Computed values

When a Ga atom (bonded to 4 O; 3.39 Å from the defect) at an O vacancy holding one H (charge -1; as H on metal; the missing O was bonded to 1 In, 1 Ga and 2 Zn; nearest metals Ga at 1.2 Å, Ga at 1.7 Å, Ga at 2.8 Å, Zn at 3.0 Å and In at 3.3 Å) in amorphous phase of InGaZnO4 (3 K/ps quench) is calculated with LAK on r2SCAN geometries (remark: such values missed their lab check; a learned potential made the glass; it may ionize in a larger cell; metals trap two of the electrons, and in HSE06 such forms are almost never as stable as charge +1), the ⁷¹Ga NMR quadrupolar coupling parameter C_Q is -10.8 MHz.